DFT results

Calculations on GdNaTeS (No. 160) with r²SCAN+rVV10 yield an average electron effective mass of 0.71 m0.

With r²SCAN+rVV10, we obtain for SnTl2Rb2Br6 (No. 12) an average electron effective mass of 0.51 m0.

With r²SCAN+rVV10, we obtain for Rb2LiLuBr6 (Fm-3m) an average electron effective mass of 1.50 m0.

Calculations on C14H10N2O6V (No. 2) with r²SCAN+rVV10 yield an average electron effective mass of 8.80 m0.

Calculations on GaSc3O6 (No. 36) with r2SCAN yield an average electron effective mass of 4.10 m0.

With r2SCAN, we obtain for NaOsO3 (Pnma) an average electron effective mass of 0.54 m0.

With r²SCAN+rVV10, we obtain for Pr2(C2O4)3·6H2O (No. 2) an average electron effective mass of 17.00 m0.

Calculations on Sr2RbCsAs2 (No. 99) with r²SCAN+rVV10 yield an average electron effective mass of 0.26 m0.

Calculations on barium magnesium carbonate (BaMg(CO3)2) (No. 148) with r2SCAN yield an average electron effective mass of 0.97 m0.

Calculations on PuBi2Li3S6 (No. 12) with r2SCAN yield an average electron effective mass of 7.90 m0.

Calculations on AlFr3H6 (No. 225) with r2SCAN yield an average electron effective mass of 0.40 m0.

Calculations on MoSbOF9 (No. 14) with r²SCAN+rVV10 yield an average electron effective mass of 50.00 m0.

With r²SCAN+rVV10, we obtain for AgLaSrS3 (No. 12) an average electron effective mass of 0.49 m0.

With r²SCAN+rVV10, we obtain for KNa2P (Pmmn) an average electron effective mass of 0.17 m0.

With r2SCAN, we obtain for RhAuF6 (No. 148) an average electron effective mass of 2.30 m0.

With r²SCAN+rVV10, we obtain for PdFr2Se2 (No. 71) an average electron effective mass of 1.20 m0.

Calculations on C10H18 (No. 14) with r²SCAN+rVV10 yield an average electron effective mass of 2.30 m0.

Calculations on LaAg2LiCl6 (No. 146) with r²SCAN+rVV10 yield an average electron effective mass of 0.57 m0.

Calculations on TiBa3O5 (No. 140) with r2SCAN yield an average electron effective mass of 1.50 m0.

Calculations on KAs4O6N3 (No. 191) with r2SCAN yield an average electron effective mass of 0.44 m0.

With r2SCAN, we obtain for CuMgO2 (I41/amd) an average electron effective mass of 1.60 m0.

Calculations on K2MnGeSe4 (I-42m) with r²SCAN+rVV10 yield an average electron effective mass of 0.72 m0.

With HSE06 + SOC, we obtain for MgHg4Se5 (I-4m2) an average electron effective mass of 0.05 m0.

With r2SCAN, we obtain for Sr6(BP4O16)(PO4) (I-4c2) an average electron effective mass of 0.58 m0.

With r²SCAN+rVV10, we obtain for UNaRb2Te4 (No. 10) an average electron effective mass of 3.40 m0.

With r2SCAN, we obtain for KS2AtO8 (No. 12) an average electron effective mass of 2.90 m0.

With r2SCAN, we obtain for CuGdO2 (No. 194) an average electron effective mass of 1.10 m0.

Calculations on Zn3LaAs3 (No. 194) with r2SCAN yield an average electron effective mass of 0.50 m0.

With r²SCAN+rVV10, we obtain for C15H11BrN2O (No. 2) an average electron effective mass of 4.10 m0.

Calculations on Sr4AsBr5 (C2/m) with r²SCAN+rVV10 yield an average electron effective mass of 0.51 m0.

With r2SCAN, we obtain for CaBa2Si2O6 (No. 166) an average electron effective mass of 1.30 m0.

Calculations on Pu2MgO8 (No. 12) with r2SCAN yield an average electron effective mass of 3.00 m0.